DFT results

monoclinic KBCF6 (P21/c, no. 14) was studied in r2SCAN, where its 2p-projected electron count per F site in the occupied bands equals 5.5 and its occupied F 2p band center relative to the valence band maximum equals -3.63 eV.

hexagonal chromium palladium arsenide CrPdAs (P-62m, no. 189) was studied in r2SCAN, where its intraband plasma frequency equals 2.49 eV, its root-mean-square Fermi velocity equals 5.38 ×10⁵ m/s, its electrical resistivity times electron MFP equals 46.0 ×10⁻¹⁶ Ω m², its plasma frequency along the direction where it is lowest equals 2.14 eV, its maximum plasma energy ħω_p equals 3.07 eV and its ρλ product along the best axis equals 35.9 ×10⁻¹⁶ Ω m².